SbTe (space group P63/mmc)
functional: MS2
theoretical band gap: 0.00 eV

ordered Mg0.5Zn0.5O (space group P-6m2), -1% biaxial strain parallel to (10-10)
functional: HSE06@PBE
theoretical band gap: 3.00 eV
observed: Mg0.5Zn0.5O (alloy): band gap 4.5 eV (film, metastable solid solution)

CdMgS2 (space group P3m1)
functional: PBE
static dielectric constant: 8.1

Ta5W2C7 (tantalum tungsten carbide) (space group R-3m)
functional: PBE
density of states within about 0.4 eV of the Fermi level: 0.367 states/eV per atom
shear modulus (Hill average): 195.8 GPa
Young's modulus (Hill average): 491.4 GPa
elastic constant C11: 592.1 GPa
elastic constant C12: 189.8 GPa
elastic constant C13: 220.4 GPa